First-principles data

ordered BaZr₀.₅Ti₀.₅O₃ (Fm3̄m) by DFT-HSE06 → E_form -3.38 eV/atom
Ti4GeSi7 (P4mm) by MACE-MPA-0 (machine-learned potential) → E_form -0.36 eV/atom